Computed values

Ge2BiInTe5 (#156), Sn_In, substituted fraction x = 1/4 by SCAN+rVV10 → density of states within about 0.4 eV of the Fermi energy 0.258 states/eV per atom
Mo5B2P (#69), Ga_B, substituted fraction x = 1/8 by GGA-PBEsol → density of states within about 0.4 eV of the Fermi energy 0.656 states/eV per atom
Mg-Zn-Al compound Mg6ZnAl (#187), V_Al^{0}, calculated in a cell of 48 atoms by GGA-PBEsol (remark: doubtful) → density of states within about 0.4 eV of the Fermi energy 0.361 states/eV per atom
Hf4RhAu (P4/mmm), neutral Hf vacancy (12-fold site), 24-atom cell by LAK → density of states within about 0.4 eV of the Fermi energy 0.757 states/eV per atom
Li2AuSn2 (Fddd) by GGA-PBEsol → density of states within about 0.4 eV of the Fermi energy 0.256 states/eV per atom
Cr-Cu-Al compound CrCuAl2 (#123), Al_Cr^{0}, calculated in a cell of 32 atoms by MS-B86bl → density of states within about 0.4 eV of the Fermi energy 0.467 states/eV per atom, spin polarization near the Fermi level 0.67 %, net μ_spin per cell 15.56 Bohr magnetons, largest on-site spin moment 2.611 Bohr magnetons
AgSn5 (Fmmm), neutral Ag vacancy, 24-atom cell by HSE → density of states within about 0.4 eV of the Fermi energy 0.398 states/eV per atom
TiMo2Si3Ge3 (#5) by r²SCAN-L → density of states within about 0.4 eV of the Fermi energy 0.365 states/eV per atom
AuCu5Ga2 (I4/mmm), neutral Cu-on-Ga antisite, 32-atom cell by HSE → density of states within about 0.4 eV of the Fermi energy 0.235 states/eV per atom
Ti5Ta5W2 (C2/m), Sc substituting for Ta (site 1 of 3), 1 in 15 by r²SCAN → density of states within about 0.4 eV of the Fermi energy 1.276 states/eV per atom
Zr3Nb2CN4 (#8), Hf_Nb (next to 3 C and 3 N), substituted fraction x = 1/6 by GGA-PBEsol → density of states within about 0.4 eV of the Fermi energy 0.344 states/eV per atom
strontium calcium lanthanum telluride Sr2Ca3LaTe6 (#12) by v2-sregTM → density of states within about 0.4 eV of the Fermi energy 0.278 states/eV per atom
vanadium palladium gold sulfide V2PdAuS4 (#164) by r²SCAN+rVV10 → density of states within about 0.4 eV of the Fermi energy 0.390 states/eV per atom
Y-Ni-In compound Y3NiIn5 (#157), V_Y^{0}, calculated in a cell of 27 atoms by GGA-PBEsol → density of states within about 0.4 eV of the Fermi energy 0.485 states/eV per atom
MgYSc2O (P4/mmm), neutral Sc interstitial, 30-atom cell by GGA-PBEsol → density of states within about 0.4 eV of the Fermi energy 0.827 states/eV per atom
zirconium cobalt germanide Zr4Co7Ge6 (#229), Sr_Zr, substituted fraction x = 1/8 by GGA-PBEsol (remark: doubtful: the average over energy may be far from the value at the Fermi level itself, and can even change the other way) → density of states within about 0.4 eV of the Fermi energy 0.514 states/eV per atom
Y4Ir4Ga (C2/m) by r²SCAN → density of states within about 0.4 eV of the Fermi energy 0.539 states/eV per atom
YRhNiB2C (#119), C_i^{0}, calculated in a cell of 30 atoms by GGA-PBEsol → density of states within about 0.4 eV of the Fermi energy 0.286 states/eV per atom
Mn-Pd-Pt compound MnPd4Pt (#12) by r²SCAN (remark: not the ground state) → density of states within about 0.4 eV of the Fermi energy 0.947 states/eV per atom, spin polarization near the Fermi level -2.00 %, G_Hill 61.34 GPa, isotropic Young's modulus in the Voigt–Reuss–Hill (VRH) scheme 165.4 GPa, largest on-site spin moment 4.307 Bohr magnetons, E_mix (ref. MnPt5 and MnPd5, both C2/m) -18.16 meV atom⁻¹
Sr2MgAg (P4/mmm), Sn substituting for Mg, 1 in 8 by r²SCAN → density of states within about 0.4 eV of the Fermi energy 0.739 states/eV per atom
hafnium molybdenum carbide Hf4MoC5 (#166), V_C^{0} (site 2 of 3), calculated in a cell of 30 atoms by r²SCAN+SOC → density of states within about 0.4 eV of the Fermi energy 0.274 states/eV per atom
tantalum tungsten telluride Ta4WTe10 (#8) by rev-vdW-DF2 → density of states within about 0.4 eV of the Fermi energy 0.601 states/eV per atom
Mg-Pd-Zn compound Mg5PdZn2 (#69) by HSE → density of states within about 0.4 eV of the Fermi energy 0.264 states/eV per atom
Ta-Ru compound Ta3Ru (#225), Ta_Ru^{0}, calculated in a cell of 32 atoms by HSE → density of states within about 0.4 eV of the Fermi energy 0.557 states/eV per atom
Ba-Ag-Ga compound Ba2AgGa3 (#69), K_Ba (next to 2 Ag and 10 Ga), substituted fraction x = 1/8 by HSE03 → density of states within about 0.4 eV of the Fermi energy 0.601 states/eV per atom
Mo-Co compound Mo3Co (#223) by GAM → density of states within about 0.4 eV of the Fermi energy 1.004 states/eV per atom, spin polarization near the Fermi level -19.01 %, largest on-site spin moment 1.612 Bohr magnetons
nickel ruthenium silicide Ni7RuSi12 (#21) by r²SCAN → density of states within about 0.4 eV of the Fermi energy 0.388 states/eV per atom
La4GeAs2 (#122), Sb_As, substituted fraction x = 1/8 by HSE → density of states within about 0.4 eV of the Fermi energy 0.722 states/eV per atom
Nb2GaC MAX phase (#194), Sc_Nb, substituted fraction x = 1/16 by HSE → density of states within about 0.4 eV of the Fermi energy 0.313 states/eV per atom
Nb2Se3Te (#187), Cl_Te, substituted fraction x = 1/6 by r²SCAN+D3(BJ) → density of states within about 0.4 eV of the Fermi energy 0.726 states/eV per atom
titanium zinc nitride Ti4ZnN3 (#194), Al_Zn, Al doping level: 12.5% by HISS → density of states within about 0.4 eV of the Fermi energy 0.315 states/eV per atom
barium indium germanide Ba3In2Ge4 (#12), Sb_Ge (next to 3 In), substituted fraction x = 1/12 by vdW-DF2 → density of states within about 0.4 eV of the Fermi energy 0.299 states/eV per atom